[DFT (PBE)] (110) MnCoAlSi surface in F-43m, t_film = 7.9 Å (remark: doubtful): density of states within about 0.2 eV of the Fermi level = 1.143 states/eV per atom
[r2SCAN meta-GGA] (010) CoNiGe2 surface in Pmn21, t_film = 16.0 Å: density of states within about 0.2 eV of the Fermi level = 0.575 states/eV per atom
[DFT (PBEsol)] (110) B2 RuAl surface in Pm-3m, t_film = 10.5 Å: density of states within about 0.2 eV of the Fermi level = 0.967 states/eV per atom
[DFT (PBEsol)] Ni4GeSi in Pmn21, (010) surface, 15.0 Å film: density of states within about 0.2 eV of the Fermi level = 0.580 states/eV per atom
[DFT (PBE)] Hf3ZrN4 in Imm2, (100) surface, 6.3 Å film: density of states within about 0.2 eV of the Fermi level = 0.597 states/eV per atom
[DFT (PBE)] (110) rock salt ZrN surface in Fm-3m, t_film = 8.0 Å: density of states within about 0.2 eV of the Fermi level = 0.527 states/eV per atom
[DFT (PBE)] CoSi2, (111)-cut slab, thickness t ≈ 9 Å: density of states within about 0.2 eV of the Fermi level = 0.654 states/eV per atom
[DFT (PBE)] (100) PtNiGe surface in Pmmn, t_film = 5.6 Å: density of states within about 0.2 eV of the Fermi level = 0.583 states/eV per atom
[DFT-LDA] (100) Fe3Co surface in Pmma, t_film = 7.9 Å: density of states within about 0.2 eV of the Fermi level = 0.855 states/eV per atom, spin polarisation near the Fermi level = -33.58 %, largest spin moment on one atom = 2.785 μB
[BLYP] TiTaCN in R3m, (11-20) surface, 4.6 Å film: density of states within about 0.2 eV of the Fermi level = 0.493 states/eV per atom
[rev-vdW-DF2] (0001) TaGe2 surface in P6222, t_film = 11.2 Å: density of states within about 0.2 eV of the Fermi level = 0.722 states/eV per atom
[DFT (PBEsol)] (10-11) PdNi4 surface in R-3m, t_film = 6.6 Å: density of states within about 0.2 eV of the Fermi level = 1.661 states/eV per atom, spin polarisation near the Fermi level = -75.53 %, largest spin moment on one atom = 0.839 μB
[DFT-LDA] CoPdGeSi in P4mm (remark: doubtful): density of states within about 0.2 eV of the Fermi level = 0.521 states/eV per atom
[DFT (PBEsol)] Ag in R-3m: density of states within about 0.2 eV of the Fermi level = 0.274 states/eV per atom, mean Fermi velocity = 13.18 10⁵ m/s
[DFT (PBEsol)] (11-20) HfNbC2 surface in R-3m, t_film = 4.8 Å: density of states within about 0.2 eV of the Fermi level = 0.551 states/eV per atom
[DFT (PBE)] (11-20) HfVN2 surface in P-6m2, t_film = 4.5 Å: density of states within about 0.2 eV of the Fermi level = 0.825 states/eV per atom
[DFT (PBEsol)] (11-20) Al2Cu surface in P-3m1, t_film = 4.3 Å (remark: doubtful): density of states within about 0.2 eV of the Fermi level = 0.359 states/eV per atom
[r2SCAN+D3(BJ)] (110) C54 TiSi2 surface, t_film = 8.2 Å: density of states within about 0.2 eV of the Fermi level = 0.512 states/eV per atom
[r2SCAN meta-GGA] VGe2Sb in R3m: density of states within about 0.2 eV of the Fermi level = 0.760 states/eV per atom, mean Fermi velocity = 2.463 10⁵ m/s
[DFT (PBE)] TaMoN in P4/nmm, (100) surface, 6.2 Å film: density of states within about 0.2 eV of the Fermi level = 0.700 states/eV per atom
[DFT-LDA] ordered CoGa0.5Al0.5 in P4/mmm: density of states within about 0.2 eV of the Fermi level = 0.555 states/eV per atom, mean Fermi velocity = 2.542 10⁵ m/s
[rSCAN] ordered Cd0.5Zn0.5, (11-20)-cut slab, thickness t ≈ 9 Å (remark: doubtful): density of states within about 0.2 eV of the Fermi level = 0.389 states/eV per atom
[DFT-LDA] VSiC2 in P3m1: density of states within about 0.2 eV of the Fermi level = 0.430 states/eV per atom
[DFT (PBE)] Ag3In in C2/m (remark: doubtful): density of states within about 0.2 eV of the Fermi level = 0.288 states/eV per atom